First-principles data

Compound  Symmetry  Case  Method  Result  measured
TiVSi4  P2/c  +1% uniaxial strain along [100]  DFT (r2SCAN)  cell parameter a 5.901 Å; b 4.658 Å; cell parameter along the c axis 5.801 Å; crystallographic density D$_{x}$ 4.401 g/cc; average nearest-neighbor distance 2.479 Å; shortest Ti nearest-neighbour distance 2.539 Å  -
CuBiTe$_{2}$  #160  -  DFT (PBEsol)  cell parameter a 4.339 Å; cell parameter along the c axis 23.19 Å; crystallographic density D$_{x}$ 6.954 g/cc; average nearest-neighbor distance 2.683 Å  -
WMoS$_{2}$Se$_{2}$  #187  +2% biaxial strain in the (0001) plane  PBE+D3(BJ)  cell parameter a 3.279 Å; cell parameter along the c axis 12.33 Å; crystallographic density D$_{x}$ 7.262 g/cc; average nearest-neighbor distance 2.483 Å; shortest Mo nearest-neighbour distance 2.430 Å; distance from Mo to its farthest first-shell neighbor 2.430 Å  -
Sc$_{4}$Fe$_{2}$InAl  #47  -1.2% biaxial strain in the (010) plane  DFT (PBE)  cell parameter a 3.178 Å; b 6.487 Å; cell parameter along the c axis 6.918 Å; crystallographic density D$_{x}$ 5.045 g/cc; average nearest-neighbor distance 2.774 Å; shortest Fe nearest-neighbour distance 2.686 Å  -
ordered Sn$_{0.375}$Ge$_{0.625}$  #156  +0.75% uniaxial strain along [11-20]  DFT (PBEsol)  cell parameter a 4.225 Å; cell parameter along the c axis 14.01 Å; crystallographic density D$_{x}$ 5.489 g/cc; average nearest-neighbor distance 2.572 Å; shortest Ge nearest-neighbour distance 2.500 Å; distance from Ge to its farthest first-shell neighbor 2.645 Å  -
ZrCd$_{2}$  #139  -1.5% biaxial strain in the (001) plane  DFT (PBEsol)  cell parameter a 3.071 Å; cell parameter along the c axis 12.87 Å; crystallographic density D$_{x}$ 8.645 g/cc; average nearest-neighbor distance 3.035 Å; shortest Zr nearest-neighbour distance 3.070 Å; distance from Zr to its farthest first-shell neighbor 3.071 Å  -
W$_{2}$Mo$_{2}$STe$_{7}$  #6  -  rev-vdW-DF2  cell parameter a 6.036 Å; b 3.489 Å; cell parameter along the c axis 14.01 Å; crystallographic density D$_{x}$ 8.358 g/cc; average nearest-neighbor distance 2.652 Å; angle β between the conventional lattice vectors a and c 90.15 °  -
rutile stannic oxide  -  -  DFT (PBE)  cell parameter a 4.829 Å; cell parameter along the c axis 3.239 Å; crystallographic density D$_{x}$ 6.627 g/cc; average nearest-neighbor distance 2.090 Å  a = 4.737, c = 3.186 Å (rutile, 298 K), density = 6950 kg/m³ (tetragonal, 293 K)
GeO (germanium(II) oxide)  #129  at 1 GPa  r2SCAN+rVV10  cell parameter a 3.545 Å; cell parameter along the c axis 4.241 Å; crystallographic density D$_{x}$ 5.524 g/cc; average nearest-neighbor distance 2.049 Å; shortest Ge nearest-neighbour distance 2.049 Å; distance from Ge to its farthest first-shell neighbor 2.049 Å  -
Rb$_{3}$CrBr$_{6}$  #139  at 2 GPa  DFT (PBEsol)  cell parameter a 7.831 Å; cell parameter along the c axis 11.48 Å; crystallographic density D$_{x}$ 3.717 g/cc; average nearest-neighbor distance 2.680 Å; shortest Rb nearest-neighbour distance 3.189 Å; distance from Rb to its farthest first-shell neighbor 3.244 Å  -
LaIr$_{3}$GeSi  #191  -1.5% biaxial strain in the (0001) plane  DFT (PBEsol)  cell parameter a 5.519 Å; cell parameter along the c axis 7.579 Å; crystallographic density D$_{x}$ 13.56 g/cc; average nearest-neighbor distance 2.570 Å; shortest La nearest-neighbour distance 3.186 Å; distance from La to its farthest first-shell neighbor 3.790 Å  -
W$_{6}$Mo  #69  +1% biaxial strain in the (010) plane  DFT (PBEsol)  cell parameter a 3.182 Å; b 4.422 Å; cell parameter along the c axis 31.55 Å; crystallographic density D$_{x}$ 17.95 g/cc; average nearest-neighbor distance 2.724 Å; shortest W nearest-neighbour distance 2.724 Å  -